{"formula": "NbFeB2", "sg": "Pnma, #62", "xc": "PBEsol+DMFT at 600 K with a fixed double counting, paramagnetic", "paramagnet's gap by DMFT [eV]": 0.0, "mass enhancement by DMFT": 2.05, "electronic heat capacity coefficient γ by DMFT, per formula unit [mJ/(mol K²)]": 20.0, "largest instantaneous local moment along one axis by DMFT [μB]": 1.89, "paramagnet's largest lasting local moment along one axis by DMFT [μB]": 0.79}
{"formula": "MoCrAl2Ge2", "sg": "C2", "case": "j: 0.58, double counting: fixed, bands: pbesol, kelvin: 600", "xc": "PBEsol+DMFT at 600 K with J = 0.58 eV and a fixed double counting, paramagnetic", "paramagnet's gap by DMFT [eV]": 0.0, "mass enhancement by DMFT": 1.73, "electronic heat capacity coefficient γ by DMFT, per formula unit [mJ/(mol K²)]": 26.1, "paramagnet's largest lasting local moment along one axis by DMFT [μB]": 1.04, "largest instantaneous local moment along one axis by DMFT [μB]": 2.18}